First-principles data

At the r2SCAN+SOC level, PtCu₂Al in F4̄3m shows a DOS near EF (about ±0.2 eV) of 0.309 states/eV per atom and a mean carrier speed at the Fermi energy of 10.14 10⁵ m/s.
According to LDA, a (010) slab of ordered InAs₀.₂₅Sb₀.₇₅ in C2/m (4.2 Å film) (remark: doubtful) has a DOS near EF (about ±0.2 eV) of 0.389 states/eV per atom.
At the PBEsol level, a (110) slab of Sc₈C₂O in C2/m (5.6 Å film) shows a DOS near EF (about ±0.2 eV) of 1.291 states/eV per atom.
At the rMS-RPBEl level, a thin film exposing the (110) face of LiNi₂Si (about 10 Å thick, with Mg for the outermost Li) (remark: doubtful) shows a DOS near EF (about ±0.2 eV) of 0.559 states/eV per atom.
According to PBEsol, the (10-11) surface of Mg2Pd3Sn3 in P63/mcm (10.9 Å film) has a DOS near EF (about ±0.2 eV) of 0.389 states/eV per atom.
At the HSE06 level, the (110) surface of TiRuCoGe in F-43m (8.4 Å film) shows a DOS near EF (about ±0.2 eV) of 0.242 states/eV per atom, a near-EF spin polarization of 62.83 % and a maximum local spin moment of 1.550 Bohr magnetons.
According to PBEsol, the (100) surface of Sc5In2Al in I4/mmm (8.9 Å film) has a DOS near EF (about ±0.2 eV) of 1.558 states/eV per atom.
According to r2SCAN, BaCa₄Zn in P4/mmm has a DOS near EF (about ±0.2 eV) of 1.231 states/eV per atom.
At the HSE06 level, a thin film exposing the (110) face of Rh₅Ni (about 8 Å thick ({100} on the underlying cubic axes), with Pt for the outermost Ni) shows a DOS near EF (about ±0.2 eV) of 1.448 states/eV per atom.
At the HSE06 level, a (110) slab of Mn₂CoAl in P4mm (4.0 Å film) shows a DOS near EF (about ±0.2 eV) of 0.340 states/eV per atom and a maximum local spin moment of 4.098 Bohr magnetons.
According to PBEsol, a (100) slab of ordered ZrIn₀.₅Al₀.₅ in I4̄m2 (6.2 Å film) has a DOS near EF (about ±0.2 eV) of 0.939 states/eV per atom.
At the HISS level, a sheet of Pt4SSe4Te3 in Pm (2 layers) shows a DOS near EF (about ±0.2 eV) of 0.125 states/eV per atom.
According to r2SCAN+SOC, BaLa₃ in R3̄m has a DOS near EF (about ±0.2 eV) of 1.597 states/eV per atom and a mean carrier speed at the Fermi energy of 2.575 10⁵ m/s.
At the HSE06 level, a thin film exposing the (100) face of Pd₂ZnIn₂ (about 10 Å thick (on the ordered crystal's own axes)) shows a DOS near EF (about ±0.2 eV) of 0.356 states/eV per atom.
At the r2SCAN level, a (010) slab of ScTiIr in Pnma (8.6 Å film) shows a DOS near EF (about ±0.2 eV) of 1.095 states/eV per atom.
At the r2SCAN level, a (111) slab of Zr₆In₂N in Fm3̄m (15.4 Å film) shows a DOS near EF (about ±0.2 eV) of 1.200 states/eV per atom.
At the PBEsol+SOC level, a (0001) slab of Pt₂Cu in P6₃/mmc (19.7 Å film) (remark: doubtful) shows a DOS near EF (about ±0.2 eV) of 0.976 states/eV per atom.
According to PBEsol, a (112̄0) slab of Ru₂CoCu in P6̄m2 (6.5 Å film) has a DOS near EF (about ±0.2 eV) of 1.178 states/eV per atom, a near-EF spin polarization of 1.65 % and a maximum local spin moment of 1.665 Bohr magnetons.
According to r2SCAN, the (100) surface of Ag7Cu2 in P-1 (19.2 Å film) (remark: doubtful: a label or description may not fit the structure that was computed) has a DOS near EF (about ±0.2 eV) of 0.256 states/eV per atom.
According to HSE06, a (101̄0) slab of Ti₃TaSn₂ in P3̄m1 (8.1 Å film) has a DOS near EF (about ±0.2 eV) of 0.745 states/eV per atom.
According to WC, LaTi₂Ga₄ in I4/mmm has a DOS near EF (about ±0.2 eV) of 0.887 states/eV per atom.
According to LDA, the (11-20) surface of MgSc2Hf in R-3m (11.1 Å film) has a DOS near EF (about ±0.2 eV) of 1.389 states/eV per atom.
According to HSE12s, a (001) slab of ordered Ba₀.₇₅Sr₀.₂₅ in Cmcm (10.3 Å film) has a DOS near EF (about ±0.2 eV) of 1.139 states/eV per atom.
According to HSE06, a (110) slab of double perovskite Ba₂YOsO₆ (8.8 Å film) (remark: not the ground state) has a DOS near EF (about ±0.2 eV) of 0.181 states/eV per atom, a near-EF spin polarization of 47.97 % and a maximum local spin moment of 1.291 Bohr magnetons.
At the r2SCAN level, the (11-20) surface of Hf4C2AsSe in P-6m2 (6.8 Å film) shows a DOS near EF (about ±0.2 eV) of 0.413 states/eV per atom.
At the WC level, a thin film exposing the (111) face of TaRh₃ (about 11 Å thick, with Pd for the outermost Rh) shows a DOS near EF (about ±0.2 eV) of 0.771 states/eV per atom.
At the PBEsol level, a (100) slab of V₅Pd in C2/m (8.9 Å film) shows a DOS near EF (about ±0.2 eV) of 1.145 states/eV per atom.
According to PBEsol, a (112̄0) slab of BaAuSn in P6₃/mmc (9.4 Å film) has a DOS near EF (about ±0.2 eV) of 1.115 states/eV per atom.
At the HSE12s+SOC level, a thin film exposing the (100) face of SrScP (about 10 Å thick (on the ordered crystal's own axes), with Sn for the outermost Sc) shows a DOS near EF (about ±0.2 eV) of 0.638 states/eV per atom.
According to r2SCAN, a (100) slab of ordered Zr₀.₅Ti₀.₅Ge₀.₅Si₁.₅ in C2 (4.3 Å film) (remark: doubtful) has a DOS near EF (about ±0.2 eV) of 0.401 states/eV per atom.
At the r2SCAN+D3(BJ) level, a (101̄0) slab of Sc₃AgAl₃Ge₂ in P6̄2m (17.5 Å film) shows a DOS near EF (about ±0.2 eV) of 0.457 states/eV per atom.
At the vdW-DF level, a (101) slab of Sc₃Co₂Zn in P4/mmm (11.8 Å film) shows a DOS near EF (about ±0.2 eV) of 0.879 states/eV per atom.